Computed values

formula; space group; system; lab value; functional; result
Be3Al2Si6O18; P6/mcc, #192; -; density = 2.7 g/cm³ (emerald, 290 K); r2SCAN meta-GGA; "density 2.63 g/cm³; energy above competing phases -5 meV/atom; cohesive energy 6.44 eV/atom"
NiP2; Pnnm, #58; no spin; NiP2 (phase not stated): density = 4.7 g/cm³ (synthesised at 65 kbar); r2SCAN meta-GGA; "density 4.87 g/cm³; cohesive energy 4.24 eV/atom; states at Fermi level 0.187 per eV per atom"
LaRhSi; P4/nmm, #129; -; -; DFT (PBE); "density 6.97 g/cm³; cohesive energy 5.78 eV/atom; states at Fermi level 0.59 per eV per atom"
TlAl3P2Se2; I-4m2, #119; -; -; rev-vdW-DF2; "density 4.47 g/cm³; energy above competing phases 22 meV/atom"
Pd2CuAg5; P4/mmm, #123; -; -; r2SCAN meta-GGA; "density 10.61 g/cm³; energy above competing phases 25 meV/atom; cohesive energy 3.36 eV/atom; states at Fermi level 0.26 per eV per atom"
PuRhBi; F-43m, #216; -; -; r2SCAN meta-GGA; "density 12.38 g/cm³; energy above competing phases 9 meV/atom; cohesive energy 4.28 eV/atom; states at Fermi level 1.04 per eV per atom"
V3Zn2Ga2Al5; P4mm, #99; -; -; r2SCAN meta-GGA; "density 5.45 g/cm³; energy above competing phases 4 meV/atom; cohesive energy 3.65 eV/atom; states at Fermi level 0.29 per eV per atom"
PaPd2Bi; Fm-3m, #225; -; -; r2SCAN meta-GGA; "density 12.98 g/cm³; energy above competing phases 127 meV/atom; cohesive energy 4.71 eV/atom; states at Fermi level 0.45 per eV per atom"
CaSn2P2; R-3m, #166; -; -; r²SCAN+rVV10; "density 4.65 g/cm³; energy above competing phases -33 meV/atom; cohesive energy 3.86 eV/atom; states at Fermi level 0.08 per eV per atom"
CaNH; Pnma, #62; -; -; r2SCAN meta-GGA; "density 2.68 g/cm³; energy above competing phases 32 meV/atom; cohesive energy 3.96 eV/atom"
CsLi2(OH)3; P2_1/m, #11; -; -; r2SCAN meta-GGA; "density 3.22 g/cm³; energy above competing phases -22 meV/atom; cohesive energy 3.74 eV/atom"
Hf2Sn2N; P-3m1, #164; -; -; r2SCAN meta-GGA; "density 10.00 g/cm³; cohesive energy 5.56 eV/atom; states at Fermi level 0.333 per eV per atom"
K2Te2S; Cc; -; -; r2SCAN meta-GGA; "density 3.53 g/cm³; energy above competing phases 28 meV/atom; cohesive energy 2.73 eV/atom"
Pt2Ga2Pb; P6_3/mmc, #194; -; -; r2SCAN meta-GGA; "density 12.61 g/cm³; cohesive energy 4.49 eV/atom; states at Fermi level 0.32 per eV per atom"
BaB4O7; Pmn21; -; BaB4O7 (monoclinic, P21/c): density = 3.57 g/cm³ (single crystal); r2SCAN meta-GGA; "density 4.56 g/cm³; energy above competing phases -13 meV/atom; cohesive energy 6.70 eV/atom"
BaLa2Au3Ge3; P-6m2; no spin; -; DFT (PBE); "density 8.78 g/cm³; cohesive energy 4.23 eV/atom; states at Fermi level 0.41 per eV per atom"
PbCuI3; R3m, #160; -; -; r²SCAN+rVV10; "density 6.08 g/cm³; energy above competing phases 52 meV/atom; cohesive energy 2.78 eV/atom"
LiMgAlO3; Imm2, #44; -; -; r2SCAN meta-GGA; "density 3.55 g/cm³; cohesive energy 5.49 eV/atom"
LaAlSi; P-6m2; -; -; r2SCAN meta-GGA; "density 4.65 g/cm³; energy above competing phases 12 meV/atom; cohesive energy 4.80 eV/atom; states at Fermi level 0.23 per eV per atom"
ScTe5; Fmm2; -; -; r²SCAN+rVV10; "density 5.45 g/cm³; energy above competing phases 111 meV/atom; cohesive energy 3.28 eV/atom; states at Fermi level 0.33 per eV per atom"
ZrSb; Cmcm, #63; -; -; r2SCAN meta-GGA; "density 7.44 g/cm³; energy above competing phases -47 meV/atom; cohesive energy 4.93 eV/atom; states at Fermi level 0.63 per eV per atom"
Ca3Be4Zn2As6; P-3m1, #164; -; -; r²SCAN+rVV10; "density 4.39 g/cm³; energy above competing phases 21 meV/atom; cohesive energy 3.69 eV/atom"
Y2SnI2; R-3m, #166; -; -; optB86b-vdW; "density 5.31 g/cm³; states at Fermi level 0.178 per eV per atom"
MoO3; R3c; -; "MoO3 (orthorhombic, Pnma): cohesive energy = 2136 kJ/mol (atomization energy at 0 K); MoO3 (rhombic, Pnma): density = 4.7 g/cm³"; r²SCAN+rVV10; "density 4.66 g/cm³; energy above competing phases 16 meV/atom; cohesive energy 5.72 eV/atom"
LiBC3; Pmm2, #25; -; -; r²SCAN+rVV10; "density 2.04 g/cm³; energy above competing phases 256 meV/atom; cohesive energy 6.22 eV/atom; states at Fermi level 0.21 per eV per atom"
LaNi2; P6/mmm, #191; -; -; r2SCAN meta-GGA; "density 7.41 g/cm³; energy above competing phases 14 meV/atom; cohesive energy 4.68 eV/atom; states at Fermi level 0.44 per eV per atom"
MnBrCl; Pmmn, #59; -; -; r²SCAN+rVV10; "density 3.42 g/cm³; energy above competing phases 75 meV/atom; cohesive energy 3.45 eV/atom"
Cd2BeTe3; Imm2, #44; -; -; r2SCAN meta-GGA; "density 5.59 g/cm³; energy above competing phases 32 meV/atom; cohesive energy 2.63 eV/atom"
ITW SiGeO4 (1 CF2 linkages); -; -; -; r²SCAN-D4; density 2.63 g/cm³
Pd2Pt2Te; Cmcm, #63; -; -; r2SCAN meta-GGA; "density 12.95 g/cm³; cohesive energy 4.52 eV/atom; states at Fermi level 0.917 per eV per atom"
KSi3P3; P2/m; no spin; -; r²SCAN+rVV10; "density 2.10 g/cm³; cohesive energy 4.07 eV/atom"
K2ThO3; C2/m, #12; -; K2ThO3 (monoclinic, Li2TiO3 type, C2/c): density = 5.4 g/cm³ (experimental density); r2SCAN meta-GGA; "density 5.34 g/cm³; energy above competing phases -85 meV/atom; cohesive energy 5.50 eV/atom"